ωB97M-V//r²SCAN+rVV10 gives the reaction La* + TaCl5(g) → [1 Ta in La's place, with 2 Cl adsorbed]* + LaCl3(g) at a top La atom (originally bonded to 6 O) on clean (0001) face of hexagonal-phase La2O3 (1.20 nm² cell) (remark: not checked against measurements) a ΔE_conv of -3.51 eV.
r²SCAN+rVV10 gives the reaction Co* + Ga(CH3)3(g) → [1 Ga in Co's place, with 1 CH3 adsorbed]* + Co(CH3)2(g) at a top Co atom (originally bonded to 5 O) on clean (100) surface of CoO (1.42 nm² cell) (remark: not checked against measurements) a ΔE_conv of 1.47 eV.
ωB97M-V//r²SCAN+rVV10 gives the reaction Ti* + WCl6(g) → [1 W in Ti's place, with 2 Cl adsorbed]* + TiCl4(g) at a top Ti atom (originally bonded to 5 O) on unmodified anatase TiO2(101) (1.55 nm² cell) (remark: not checked against measurements) a ΔE_conv of -1.72 eV.
HSE06-D3(BJ)//r²SCAN+rVV10 gives the reaction Si* + NbCl5(g) → [1 Nb in Si's place, with 1 Cl adsorbed]* + SiCl4(g) at a top Si atom (originally bonded to 4 O) on amorphous SiO2 with 1.4 free OH groups per square nanometre (1.45 nm² cell) (remark: not checked against measurements; a state may be metastable; one patch of a glass that a learned potential made; the site is in a strained three-membered ring; the surface is metastable, as it has a lower form) a ΔE_conv of -0.16 eV.